First-principles data

crystal	space group	case	theory	surface energy [J/m2]
Ni$_2$RhNb	Pmmn, orthorhombic	(100)-oriented surface, 8.5 Å film	DFT-r2SCAN	2.40